First-principles data

PBEsol+SOC predicts that MnCo2Pd (space group P4mm) (at 6 GPa) has a density of states within about 0.2 eV of the Fermi energy of 0.757 states/eV per atom, a largest on-site spin moment of 3.445 μ_B and a largest magnitude of the atomic orbital moment μL of 0.083 μ_B.

BLYP predicts that NbPt₂ (space group Immm, no. 71) (+3% shear, axes [100] and [001]) has a density of states within about 0.2 eV of the Fermi energy of 0.641 states/eV per atom, a ⟨vF⟩ of 5.567 10⁵ m/s, an elastic strain energy of 2.966 meV/atom and a shearing stress of 1.846 GPa.

DFT (r2SCAN) predicts that NbCoNiAl (space group F4̄3m, no. 216) (at p = 1.5 GPa) has a density of states within about 0.2 eV of the Fermi energy of 0.680 states/eV per atom, a ⟨vF⟩ of 2.941 10⁵ m/s, an electron spin polarization in an energy window around EF of -52.49 % and a largest on-site spin moment of 1.429 μ_B.

hybrid DFT (HSE06) predicts that Ba₃W₂N₆ (space group I4/mmm, no. 139) has a density of states within about 0.4 eV of the Fermi energy of 0.080 states/eV per atom.

DFT-PBEsol predicts that Au5InF8 (space group I-4m2) has a volume of 14.6 Å³ per atom.

optB86b-vdW predicts that Ca₃AgSn₂ (space group P4/mmm, no. 123) has a density of states within about 0.2 eV of the Fermi energy of 0.482 states/eV per atom.

DFT-PBEsol predicts that cesium calcium tribromide (space group P4/mbm, no. 127) has a maximum zone-centre vibrational frequency of the computational cell of 207.1 1/cm.

PET-MAD-S 1.6+D3(BJ) (machine-learned potential) gives Cl3F (space group Cmc21) (remark: without LO-TO splitting) a highest optical phonon frequency at Γ of 608 1/cm.

hybrid DFT (HSE06) predicts that Fr₂NaTlF₆ (space group Fm3̄m, no. 225) has a calculated Eg (direct) of 5.560 eV.

hybrid DFT (HSE06) predicts that CsZnTlF4 (space group I4mm) has a lowest zone-center optical phonon frequency (negative if imaginary) of 27.99 1/cm.

DFT (r2SCAN) predicts that SrRuP (space group P4/nmm, no. 129) (-0.8% (001) biaxial strain) has a unit-cell parameter a of 3.987 angstrom, a lattice parameter c of 9.144 angstrom, a mass per unit volume of 5.018 g/cm^3, an average nearest-neighbor distance of 2.615 angstrom, a shortest P–X distance (X in the first shell) of 2.322 angstrom and a maximum first-shell bond length around phosphorus of 2.322 angstrom.

hybrid DFT (HSE06) predicts that MgCuAl (space group Imma, no. 74) (at p = 10 GPa) has a volume of 14.4 Å³ per atom.